At the r2SCAN+rVV10 level, Rb2AuSbS4 [Pbcm] shows a heat of formation of -0.78 eV per atom.
At the r2SCAN + spin-orbit coupling level, Sb₂S₃ [P1̄] shows a valence-band spin splitting of 0.00 meV, a VB spin-splitting coefficient α of 0.00 eV Å, a conduction-band spin splitting of 0.00 meV and a linear spin-splitting coefficient of the conduction band of 0.00 eV Å.
According to DFT (r2SCAN), Na₂Al(OH)₄Cl [P4/nmm] has an average Bader volume of Na of 8.9 Å^3, an average Bader volume of Al of 3.6 Å^3, an average Bader volume of O of 19.3 Å^3, an average Bader volume of H of 2.2 Å^3 and an average Bader volume of Cl of 33.3 Å^3.
According to r2SCAN+rVV10, C₁₇H₁₆OS [P1̄] has a bulk elastic modulus of 12 GPa.